As measured, Li3CuO3 (phase not stated) has a band gap of 0.88 eV (298 K, n-type).
Q: What does B3LYP give for tetragonal lithium copper oxide Li3CuO3 (space group P4_2/mnm, tetragonal)?
A: The theoretical band gap is 3.1 eV.

Task: estimate the HSE06 hybrid DFT result for an isolated sheet of Hf2TiS3Se3.
Answer: theoretical direct gap Eg,dir 1.080 eV

Q: What does DFT (PBEsol) give for monoclinic niobium arsenide NbAs2 (space group C2/m, monoclinic) (+4.5% shear strain between [010] and [100])?
A: The DOS near EF (about ±0.2 eV) is 0.101 states/eV per atom.

Task: estimate the DFT-LDA result for Cu3Au-type PtCu3.
Answer: DOS near EF (about ±0.2 eV) 0.440 states/eV per atom and average Fermi velocity 5.433 10⁵ m/s

Q: What does DFT (PBEsol) give for orthorhombic MoAl intermetallic (space group Cmmm, orthorhombic) (+4.5% uniaxial strain along [100], other dimensions held)?
A: The DOS near EF (about ±0.2 eV) is 0.652 states/eV per atom and the axial stress under uniaxial loading (tensile positive) is 11.32 GPa.

Task: estimate the DFT (PBEsol) result for Si5C4Ge (space group P3m1) (at 12 GPa) (remark: doubtful: the cell's symmetry or starting geometry may have kept it from a lower structure).
Answer: cell length a 3.028 Å, lattice constant c 13.94 Å, ρ_calc 3.916 g/cc, mean NN distance 1.903 Å, min. C–1NN distance 1.842 Å and maximum first-shell bond length around carbon 1.873 Å

Task: estimate the LDA+U result for tetragonal magnesium tin oxide MgSnO2 (space group P4mm, tetragonal).
Answer: theoretical band gap 1.5 eV

Q: What does GFN1-xTB (tight binding) give for Cu2HgCl4 (space group I-42m) (remark: doubtful: it relaxed to a cell whose proportions differ from the given one's by over 8%)?
A: The min. optical phonon freq. at Γ (imag. as negative) is 60.97 cm⁻¹.